DFT results

According to LAK on r2SCAN geometries, an O atom (bonded to 2 Ga and 1 Zn; 3.43 Å from the defect) at an O vacancy (charge 0; the missing O was bonded to 2 In, 1 Ga and 1 Zn; nearest metals Ga at 2.0 Å, Zn at 2.5 Å, In at 2.6 Å, In at 2.9 Å and Zn at 3.3 Å) in amorphous InGaZnO4 of low density (4.75 g/cm³) (remark: such values missed their lab check; a learned potential made the glass) has a ¹⁷O quadrupolar coupling constant C_Q of 4.10 MHz.